| Compound | Space group | System | Functional | Result |
|---|---|---|---|---|
| Si2GeO6 | C222, no. 21 | -0.8% uniaxial strain along [100] | GGA-PBE | d_max from Ge to its first coordination shell 1.744 Å; average transverse strain 0.280 % |
| L12 LaPb3 | Pm-3m | -2% biaxial strain in the (001) plane | r²SCAN+SOC | density of electronic states g(E) within roughly 0.2 eV on either side of the Fermi level 0.665 states/eV per atom; ⟨σ∥⟩ (tension positive) -1.293 GPa |